{"formula": "monoclinic gallium oxide", "case": "C replacing O paired with H at an interstitial site, charge 0, spin 1/2, on the O site with 3 Ga at a mean 1.91 Å, about Cs symmetry, nucleus: O with 3 Ga at 1.84 to 1.94 Å, 3.0 Å from the atom with the most spin, mean of 2 alike", "xc": "PBEsol on HSE06 geometries", "remark": "this charge is never the stable one", "isotropic part of the ¹⁷O hyperfine tensor [MHz]": -6.39, "¹⁷O anisotropic hfi parameter (A∥ − a)/2 [MHz]": -3.08, "¹⁷O nuclear quadrupole coupling e²Qq/h [MHz]": 6.64, "site spin magnetisation (Voronoi-cell integration) [electrons]": 0.018}
{"formula": "monoclinic zirconia", "sg": "P2_1/c", "case": "O self-interstitial paired with the O self-interstitial, charge +1, spin 1/2, about C1 symmetry, nucleus: O with 3 Zr at 2.06 to 2.14 Å and 1 O at 2.28 Å, 2.28 Å from the atom with the most spin", "xc": "PBEsol on HSE06 geometries", "isotropic part of the ¹⁷O hyperfine tensor [MHz]": -17.4, "¹⁷O anisotropic hfi parameter (A∥ − a)/2 [MHz]": -19.4, "¹⁷O nuclear quadrupole coupling e²Qq/h [MHz]": 1.14, "site spin magnetisation (Voronoi-cell integration) [electrons]": 0.121}
{"formula": "zinc oxide (ZnO)", "case": "O vacancy paired with a Zn vacancy, charge +2, spin 1, about Cs symmetry, nucleus: O with 3 Zn at 1.90 to 1.91 Å, 3.38 Å from the atom with the most spin", "xc": "r2SCAN on HSE06 geometries", "remark": "in a test radical the isotropic part was over 25% off the all-electron value", "isotropic part of the ¹⁷O hyperfine tensor [MHz]": -11.7, "¹⁷O anisotropic hfi parameter (A∥ − a)/2 [MHz]": -9.63}
{"formula": "quartz (silica)", "sg": "P3_221", "case": "Al replacing Si paired with B replacing Si, charge -1, spin 1/2, about C1 symmetry, nucleus: O with 1 B at 1.44 Å and 1 Si at 1.59 Å, 2.35 Å from the atom with the most spin", "xc": "PBEsol on HSE06 geometries", "remark": "HSE06, which gave the structure, may spread the hole too far", "isotropic part of the ¹⁷O hyperfine tensor [MHz]": -0.99, "¹⁷O anisotropic hfi parameter (A∥ − a)/2 [MHz]": -14.1, "¹⁷O nuclear quadrupole coupling e²Qq/h [MHz]": -5.49, "site spin magnetisation (Voronoi-cell integration) [electrons]": 0.086}
{"formula": "alpha-alumina", "sg": "R-3c", "case": "Cu replacing Al, charge -1, spin 1/2, about C1 symmetry, nucleus: O with 3 Al at 1.80 to 1.92 Å and 1 Cu at 2.16 Å, 2.16 Å from the atom with the most spin", "xc": "HSE", "isotropic part of the ¹⁷O hyperfine tensor [MHz]": -7.17, "¹⁷O anisotropic hfi parameter (A∥ − a)/2 [MHz]": -3.69, "¹⁷O nuclear quadrupole coupling e²Qq/h [MHz]": 2.59, "EFG asymmetry parameter η": 0.68, "site spin magnetisation (Voronoi-cell integration) [electrons]": 0.015, "s-projected spin magnetization within the atom's PAW sphere [electrons]": 0.001}
{"formula": "silicon (Si)", "case": "F at an interstitial site paired with O at an interstitial site, charge 0, spin 1/2, about Cs symmetry, nucleus: O with 2 Si at 1.61 to 1.65 Å, part of the defect, 3.42 Å from the atom with the most spin", "xc": "PBEsol on HSE06 geometries", "remark": "this charge is never the stable one", "isotropic part of the ¹⁷O hyperfine tensor [MHz]": -1.86, "¹⁷O anisotropic hfi parameter (A∥ − a)/2 [MHz]": -0.36, "¹⁷O nuclear quadrupole coupling e²Qq/h [MHz]": -4.00, "site spin magnetisation (Voronoi-cell integration) [electrons]": 0.005}
{"formula": "monoclinic hafnium oxide", "sg": "P2_1/c", "case": "Co replacing Hf, charge +2, spin 3/2, about C1 symmetry, nucleus: O with 3 Hf at 2.13 to 2.20 Å, 2.9 Å from the atom with the most spin", "xc": "DD-PBE0 on HSE06 geometries", "remark": "a lower, rearranged state exists; the ground state is unsure", "isotropic part of the ¹⁷O hyperfine tensor [MHz]": -15.8, "¹⁷O anisotropic hfi parameter (A∥ − a)/2 [MHz]": -39.1, "¹⁷O nuclear quadrupole coupling e²Qq/h [MHz]": -12.3, "site spin magnetisation (Voronoi-cell integration) [electrons]": 0.751}
{"formula": "zircon-type hafnium silicate", "case": "Si-on-Hf antisite defect, charge -1, spin 1/2, about C1 symmetry, nucleus: O with 1 Si at 1.60 Å and 1 Hf at 2.15 Å, 2.41 Å from the atom with the most spin", "xc": "HSE", "isotropic part of the ¹⁷O hyperfine tensor [MHz]": -92.6, "¹⁷O anisotropic hfi parameter (A∥ − a)/2 [MHz]": -7.91, "¹⁷O nuclear quadrupole coupling e²Qq/h [MHz]": 2.73, "EFG asymmetry parameter η": 0.80, "site spin magnetisation (Voronoi-cell integration) [electrons]": 0.065, "s-projected spin magnetization within the atom's PAW sphere [electrons]": 0.010}
{"formula": "IGZO (InGaZnO4)", "sg": "P2/m", "case": "Si replacing Ga paired with the O self-interstitial, Ga and Zn ordered in rows, charge 0, spin 1/2, about C1 symmetry, nucleus: O with 1 Si at 1.70 Å and 1 Ga at 1.83 Å, 2.02 Å from the atom with the most spin", "xc": "r2SCAN on HSE06 geometries", "remark": "this charge is never the stable one; in a test radical the isotropic part was over 25% off the all-electron value", "isotropic part of the ¹⁷O hyperfine tensor [MHz]": -87.8, "¹⁷O anisotropic hfi parameter (A∥ − a)/2 [MHz]": -70.0}
{"formula": "rutile titanium dioxide", "sg": "P4_2/mnm", "case": "O vacancy, charge 0, spin 1, about C1 symmetry, nucleus: O with 3 Ti at 1.87 to 2.03 Å, 2.03 Å from the atom with the most spin, the lower in isotropic coupling's size of 2 such", "xc": "r2SCAN on HSE06 geometries", "remark": "in a test radical the isotropic part was over 25% off the all-electron value", "isotropic part of the ¹⁷O hyperfine tensor [MHz]": 1.79, "¹⁷O anisotropic hfi parameter (A∥ − a)/2 [MHz]": -0.91}
{"formula": "hexagonal lanthanum oxide", "sg": "P-3m1", "case": "O vacancy paired with H at an interstitial site, charge -2, spin 3/2, on the O site with 4 La at a mean 2.39 Å, about C3v symmetry, nucleus: O with 4 La at 2.34 to 2.44 Å, 4.62 Å from the atom with the most spin, mean of 3 alike", "xc": "HSE", "remark": "the ground state is unsure", "isotropic part of the ¹⁷O hyperfine tensor [MHz]": -0.56, "¹⁷O anisotropic hfi parameter (A∥ − a)/2 [MHz]": -0.59, "¹⁷O nuclear quadrupole coupling e²Qq/h [MHz]": -0.63, "EFG asymmetry parameter η": 0.79, "site spin magnetisation (Voronoi-cell integration) [electrons]": 0.030, "site-projected net spin of p character (PAW sphere) [electrons]": 0.008}
{"formula": "ZrSiO4", "sg": "I41/amd", "case": "vacancy of Zr, charge +1, spin 1/2, about C1 symmetry, nucleus: O with 1 Si at 1.60 Å and 2 Zr at 2.15 to 2.30 Å, 2.76 Å from the atom with the most spin", "xc": "HSE", "remark": "the state is in doubt", "isotropic part of the ¹⁷O hyperfine tensor [MHz]": -1.23, "¹⁷O anisotropic hfi parameter (A∥ − a)/2 [MHz]": -4.29, "¹⁷O nuclear quadrupole coupling e²Qq/h [MHz]": -2.80, "EFG asymmetry parameter η": 0.84, "site spin magnetisation (Voronoi-cell integration) [electrons]": 0.022, "site-projected net spin of p character (PAW sphere) [electrons]": 0.020}
{"formula": "sinoite (disilicon dinitride oxide)", "case": "O-on-N antisite defect, charge 0, spin 1/2, about C1 symmetry, nucleus: O with 2 Si at 1.62 to 1.63 Å, 1.62 Å from the atom with the most spin", "xc": "r2SCAN on HSE06 geometries", "remark": "this charge is never the stable one; in a test radical the isotropic part was over 25% off the all-electron value", "isotropic part of the ¹⁷O hyperfine tensor [MHz]": -41.3, "¹⁷O anisotropic hfi parameter (A∥ − a)/2 [MHz]": -15.0}
{"formula": "bixbyite In2O3", "sg": "Ia-3", "case": "Si on In's site next to interstitial O, charge +2, spin 1/2, on the In site with 6 O at a mean 2.19 Å, about C1 symmetry, nucleus: O with 1 O at 1.32 Å and 1 Si at 1.87 Å, part of the defect and with the most spin", "xc": "PBEsol on HSE06 geometries", "isotropic part of the ¹⁷O hyperfine tensor [MHz]": -21.4, "¹⁷O anisotropic hfi parameter (A∥ − a)/2 [MHz]": -74.2, "site spin magnetisation (Voronoi-cell integration) [electrons]": 0.420}
{"formula": "tetragonal germanium dioxide", "case": "Ge vacancy paired with an O vacancy, charge -1, spin 1/2, about Cs symmetry, nucleus: O with 2 Ge at 1.90 to 1.91 Å, with the most spin", "xc": "PBEsol on HSE06 geometries", "isotropic part of the ¹⁷O hyperfine tensor [MHz]": -18.9, "¹⁷O anisotropic hfi parameter (A∥ − a)/2 [MHz]": -83.8, "¹⁷O nuclear quadrupole coupling e²Qq/h [MHz]": -5.91, "site spin magnetisation (Voronoi-cell integration) [electrons]": 0.568}
{"formula": "HfZrO4", "sg": "Pc", "case": "Ga on Hf's site, polar orthorhombic phase, Hf and Zr in alternate (001) planes, charge -2, spin 1/2, about C1 symmetry, nucleus: O with 2 Zr at 2.11 to 2.17 Å, 1 Hf at 2.18 Å and 1 Ga at 2.28 Å, 2.28 Å from the atom with the most spin", "xc": "PBEsol on HSE06 geometries", "remark": "this charge is never the stable one", "isotropic part of the ¹⁷O hyperfine tensor [MHz]": -73.1, "¹⁷O anisotropic hfi parameter (A∥ − a)/2 [MHz]": -5.40, "¹⁷O nuclear quadrupole coupling e²Qq/h [MHz]": 0.85, "site spin magnetisation (Voronoi-cell integration) [electrons]": 0.056}